Simulation summary

DFT-r2SCAN gives the (100) surface of InAu3Sn (Pmmn) (3.7 Å film) an average nearest-neighbor distance of 2.770 angstrom, a film thickness (nucleus to nucleus) of 3.856 angstrom and a shortest interatomic contact of 2.701 angstrom.
DFT-PBEsol predicts that a (001) surface slab of ordered Ba0.5Sr0.5 (~10 Å thick, outermost Ba replaced by Ca) has an average nearest-neighbor distance of 4.020 angstrom, an out-of-plane distance between the outermost atoms of 7.019 angstrom and a substituent–host NN distance in the slab of 3.969 angstrom.
DFT-r2SCAN gives the (100) surface of Hf2CoGe2 (P4/mbm) (12.4 Å film) an average nearest-neighbor distance of 2.511 angstrom, a film thickness (nucleus to nucleus) of 11.76 angstrom and a shortest interatomic contact of 2.336 angstrom.
DFT-r2SCAN predicts that the (11-20) facet of rhombohedral hafnium carbide (Hf3C2) (R-3m) (4.9 Å thick film) has an average nearest-neighbor distance of 2.159 angstrom, a film thickness (nucleus to nucleus) of 3.130 angstrom and a shortest interatomic contact of 2.098 angstrom.
DFT-r2SCAN gives the (110) surface of Hf3TiPd2 (P4mm) (9.1 Å film) an average nearest-neighbor distance of 2.717 angstrom, a film thickness (nucleus to nucleus) of 6.745 angstrom and a shortest interatomic contact of 2.561 angstrom.
DFT-r2SCAN predicts that the (111) surface of CrRh3 (Pm-3m) (4.3 Å film) (remark: doubtful) has an average nearest-neighbor distance of 2.593 angstrom, a film thickness (nucleus to nucleus) of 2.114 angstrom and a shortest interatomic contact of 2.593 angstrom.
DFT-r2SCAN gives the (100) surface of CdHg4SSe4 (Imm2) (8.6 Å film) an average nearest-neighbor distance of 2.573 angstrom, a film thickness (nucleus to nucleus) of 7.173 angstrom and a shortest interatomic contact of 2.493 angstrom.
DFT-r2SCAN predicts that the (10-10) facet of hexagonal hafnium gallium nitride (Hf2GaN) (P63/mmc) (13.8 Å thick film) has an average nearest-neighbor distance of 2.363 angstrom, a film thickness (nucleus to nucleus) of 12.58 angstrom and a shortest interatomic contact of 2.177 angstrom.
DFT-HSE06 gives the (100) surface of CsRb4F5 (C2/m) (11.6 Å film) an average nearest-neighbor distance of 2.685 angstrom, a film thickness (nucleus to nucleus) of 10.25 angstrom and a shortest interatomic contact of 2.574 angstrom.
DFT-r2SCAN predicts that the (110) facet of cubic ThNiPb intermetallic (F-43m) (7.0 Å thick film) has an average nearest-neighbor distance of 2.745 angstrom, a film thickness (nucleus to nucleus) of 4.964 angstrom and a shortest interatomic contact of 2.637 angstrom.
DFT-r2SCAN predicts that the (100) facet of orthorhombic tungsten titanium vanadium oxide (WTi2VO8) (Cmmm) (9.8 Å thick film) (remark: not the ground state) has an average nearest-neighbor distance of 1.882 angstrom, a film thickness (nucleus to nucleus) of 9.048 angstrom and a shortest interatomic contact of 1.782 angstrom.
DFT-r2SCAN predicts that the (0001) facet of rhombohedral PdNi2Sn4 intermetallic (R-3m) (8.9 Å thick film) has an average nearest-neighbor distance of 2.595 angstrom, a film thickness (nucleus to nucleus) of 6.925 angstrom and a shortest interatomic contact of 2.546 angstrom.
DFT-r2SCAN gives the (11-20) facet of trigonal Co2AuCu3Sn6 intermetallic (P312) (10.6 Å thick film) an average nearest-neighbor distance of 2.549 angstrom, a film thickness (nucleus to nucleus) of 9.182 angstrom and a shortest interatomic contact of 2.497 angstrom.
DFT-r2SCAN predicts that the (10-11) surface of Au2Ni3Sn2 (R-3m) (11.0 Å film) has an average nearest-neighbor distance of 2.545 angstrom, a film thickness (nucleus to nucleus) of 10.36 angstrom and a shortest interatomic contact of 2.408 angstrom.
DFT-HSE06 predicts that a (110)-oriented orthorhombic TlPS3 surface (Immm) (15.4 Å thick film) has an average nearest-neighbor distance of 2.263 angstrom, a film thickness (nucleus to nucleus) of 13.39 angstrom and a shortest interatomic contact of 1.968 angstrom.
DFT-PBEsol predicts that the (100) facet of monoclinic W2Co3Pt4 intermetallic (C2/m) (12.1 Å thick film) has an average nearest-neighbor distance of 2.518 angstrom, a film thickness (nucleus to nucleus) of 10.64 angstrom and a shortest interatomic contact of 2.419 angstrom.